DFT results

Compound & Space group & Functional & Result \\
\hline
AsTiY & P4/nmm, No. 129 & DFT (r2SCAN) & nearest-neighbour bond length d(Ti–As) 2.71 angstrom; nearest-neighbour bond length d(Y–As) 2.93 angstrom \\
KAg2NiCl8 & P-1 & r2SCAN+U+rVV10 & nearest-neighbour bond length d(Ag–Cl) 2.35 angstrom; nearest-neighbour bond length d(Ni–Cl) 2.37 angstrom; nearest-neighbour bond length d(K–Cl) 3.10 angstrom \\
K3SrCe2S6 & C2/m & r2SCAN+rVV10 & nearest-neighbour bond length d(Ce–S) 2.80 angstrom; nearest-neighbour bond length d(Sr–S) 2.97 angstrom; nearest-neighbour bond length d(K–S) 3.12 angstrom \\
Al$_4$Co$_3$ & R$\bar{3}$m, No. 166 & DFT (r2SCAN) & first-neighbor distance r(Co–Co) 2.37 angstrom; nearest-neighbour bond length d(Co–Al) 2.38 angstrom \\
K4UTa3O12 & Im-3m & r2SCAN+U & nearest-neighbour bond length d(Ta–O) 1.95 angstrom; nearest-neighbour bond length d(U–O) 2.12 angstrom; nearest-neighbour bond length d(K–O) 2.88 angstrom \\
Ag$_3$CuLa$_4$ & P4/mmm, No. 123 & DFT (r2SCAN) & nearest-neighbour bond length d(La–Cu) 3.17 angstrom; nearest-neighbour bond length d(La–Ag) 3.29 angstrom \\
AgBa$_3$In$_3$ & C2/m, No. 12 & DFT (r2SCAN) & nearest-neighbour bond length d(Ag–In) 2.91 angstrom; first-neighbor distance r(In–In) 2.91 angstrom; nearest-neighbour bond length d(Ba–In) 3.58 angstrom \\
Al$_6$PdZr$_2$ & P$\bar{3}$m1, No. 164 & DFT (r2SCAN) & nearest-neighbour bond length d(Pd–Al) 2.48 angstrom; nearest-neighbour bond length d(Zr–Al) 2.95 angstrom \\
Ag$_3$Bi$_2$Fr$_3$ & R$\bar{3}$m, No. 166 & r2SCAN+rVV10 & nearest-neighbour bond length d(Ag–Bi) 2.78 angstrom; nearest-neighbour bond length d(Fr–Bi) 3.87 angstrom; first-neighbor distance r(Fr–Fr) 4.00 angstrom \\
LaGa2Sn & P4/mmm & DFT (r2SCAN) & nearest-neighbour bond length d(Ga–Sn) 3.21 angstrom; nearest-neighbour bond length d(La–Ga) 3.21 angstrom \\
Al$_4$Ca$_2$NiSn$_2$ & I4/mmm, No. 139 & DFT (r2SCAN) & nearest-neighbour bond length d(Ni–Al) 2.51 angstrom; nearest-neighbour bond length d(Al–Sn) 2.87 angstrom; nearest-neighbour bond length d(Ca–Sn) 3.09 angstrom \\
PtRh$_2$Ru & I$\bar{4}$m2, No. 119 & DFT (r2SCAN) & nearest-neighbour bond length d(Rh–Pt) 2.70 angstrom; nearest-neighbour bond length d(Ru–Rh) 2.70 angstrom \\